HSE06 predicts that orthorhombic Gd2TiO5 has a computed band gap Eg of 5.14 eV.
LDA gives the trigonal RbAuZn(01-12) surface (P-3m1) an E_surf of 0.50 J/m^2.
Meep, on r²SCAN with the gap of HSE06 gives Bi12SiO20 (I23) a WGP extinction ratio at 248 nm of 19.8 dB and a transmission of the wire grid at 248 nm of 47 %.
r²SCAN+U gives orthorhombic HfV3O9 (Cmc2_1) a volume per atom of 13.8 Å^3/atom.
r2SCAN gives tetragonal TaV2O4F2 (P4_2/mnm) a theoretical density of 6.25 g/cc, an energy relative to competing phases of 76 meV atom⁻¹ and a crystal binding energy relative to isolated atoms of 6.29 eV per atom.
r2SCAN predicts that monoclinic Ag2ZnPtO4 (P2/c) (temperature: 300, grain: 50) has a max. principal κL (300 K, BTE, r2SCAN) of 17.02 W/mK, a direction-averaged phonon thermal conductivity of the isotopically pure crystal at 300 K from the Boltzmann transport equation with r2SCAN of 11.56 W/mK, a fractional four-phonon contribution to the inverse lifetime of heat-carrying phonons at 300 K from Boltzmann transport theory at the r2SCAN level of 19.8 %, a mean free path above which phonons carry half of the heat at 300 K (Boltzmann transport, r²SCAN) of 98.1 nm, an a-axis lattice thermal conductivity at 300 K (r2SCAN, phonon BTE) of 16.46 W/mK and a lattice thermal conductivity along the b axis at 300 K (BTE, r2SCAN) of 7.19 W/mK.
r2SCAN predicts that InO (I4/mmm) has a theoretical density of 5.96 g/cc, an energy relative to competing phases of -4 meV atom⁻¹ and a crystal binding energy relative to isolated atoms of 4.15 eV per atom.
r²SCAN+rVV10 gives hexagonal HfC (P6_3/mmc) a theoretical density of 12.74 g/cc, a crystal binding energy relative to isolated atoms of 8.28 eV per atom and a DOS at the Fermi level of 0.154 per eV per atom. In the lab, HfC (NaCl type, Fm-3m) shows a cohesive energy of 8.505 eV per atom. In the lab, HfC (cubic, Fm-3m) shows a density of 12.3 g/cm³ (293 K).
HSE06+D3 predicts that ZnCl2 (P42/nmc) has a total magnetic moment per atom of 0.00 μ_B/atom.
r²SCAN, for the best-conducting or the mean polarisation predicts that orthorhombic Sc2HfSe4 (Cmmm) (remark: above a zero of ε1 at 1.69 eV that is too damped to count) has an energy ħω_pl of the lowest plasma resonance (highest-conductivity or mean polarisation) of 10.96 eV.
r2SCAN predicts that monoclinic Ti2NbMo3Ga2 (C2) has a volume per atom of 15.7 Å^3/atom.
r2SCAN gives cubic La3Ga3Cr2O12 (Ia-3d) a formation enthalpy of -2.85 eV per atom.
HSE06 predicts that Tl2Hg2ZnS4 (Pbcn) has a computed band gap Eg of 1.68 eV.
r2SCAN gives cubic Ca2Pd6Be (Fm-3m) a plasma energy ħω_p (r2SCAN) of 4.70 eV, an electrical resistivity of a square nanowire 8 nm wide at 300 K (r2SCAN) of 23.9 μΩ-cm, a phonon contribution to the resistivity at 77 K (Ziman formula, r2SCAN meta-GGA) of 1.24 μΩ-cm, a Drude momentum relaxation time at T = 300 K calculated with r²SCAN of 32.1 fs, a r2SCAN relative temperature coefficient of the electron-phonon resistivity, d(ln ρ)/dT, at 300 K of 0.365 % per K and a resistivity ratio of the least conductive to the most conductive direction at the r2SCAN level of 1.00.
PBEsol against the same mixture relaxed again predicts that trigonal Sc2Mg6N (P-3m1) (compare: mixture) has an E(compound) − E(competing-phase mixture) in PBEsol of 5 meV atom⁻¹.
r2SCAN predicts that cubic Ca3Be3Te2O12 (Ia-3d) has a theoretical density of 4.65 g/cc, an energy relative to competing phases of -6 meV atom⁻¹ and a crystal binding energy relative to isolated atoms of 5.26 eV per atom.